DFT results

compound & symmetry & theory & result \\
\hline
Sn2TaS2 & P63/mmc & r²SCAN+rVV10 & volume 22.5 Å³/atom \\
BaIrF6 & R-3 & r2SCAN & electron density of states mass 13 m_e; effective density of conduction states at 300 K 1.1e+21 per cm³; distance to the next conduction band of its spin 2.81 eV; distance to the conduction bottom of the other spin 2.55 eV; hole mass 22 m_e; hole density of states mass 19 m_e \\